crystal  symmetry  system  functional  result  observed
Ga2Sc3N5  C2/m  -  r2SCAN  hole effective mass (harmonic mean over directions) 0.483 mₑ  -
Au2AlFeO4  R-3m  -  HSE06  ΔHf -1.5 eV per atom  -
SnBi2O6  P-31m  pressure: 7.5 GPa  r2SCAN  average volume per atom 13 A^3/atom  -
beta-MoSi2  P6_222  -  HSE06  length of lattice vector a 4.572 angstrom; unit-cell parameter c 6.547 angstrom; D_calc 6.395 g/cc; average distance from each atom to its closest neighbor 2.544 angstrom; minimum first-shell coordination distance d_min of Mo 2.556 angstrom; d_max from Mo to its first coordination shell 2.663 angstrom  a = 4.596, c = 6.55 Å (β, CrSi2 type), density = 6.29 g/cm³ (C40, hexagonal, X-ray)